At the SevenNet-l3i5 (machine-learned potential) level, phosphorus on the selenium site (next to 3 Mg and 3 Pb) in MgPbSe₂ in C2/m (sublattice concentration 1/16) shows a substitutional energy of 1.51 eV.
At the HSE level, lithium at a substitutional site in 3R graphite (C) (sublattice concentration 1/50) (remark: doubtful: it includes the strain energy of another functional's geometry) shows a substitutional energy of 6.90 eV.
According to r2SCAN+rVV10, Ru substituting for Ir in ZrTaIr2 in P4/mmm (1 in 16) has a substitutional energy of 0.49 eV.
At the PET-OMAD-S (machine-learned potential) level, iridium on the platinum site in Sr₆PtNi in P3̄1c (sublattice concentration 1/4) shows a substitutional energy of 1.54 eV.
At the r²SCAN level, magnesium on the niobium site in GdNbO₄ in C2/c (sublattice concentration 1/4) shows a substitutional energy of 8.53 eV.
According to DFT-LDA, Au substituting for Ti in tetragonal SrTiO3 in I4/mcm (1 in 8) (remark: doubtful: it includes the strain energy of another functional's geometry) has a substitutional energy of 10.87 eV.
At the r²SCAN level, lithium on the silver site (5-fold site) in Ag₂HPO₄ in P3₁12 (sublattice concentration 1/6) shows a substitutional energy of -3.39 eV.
According to HSE, calcium on the tin site in SnS₂ in I4₁/amd (sublattice concentration 1/8) (remark: doubtful: it includes the strain energy of another functional's geometry) has a substitutional energy of 0.18 eV.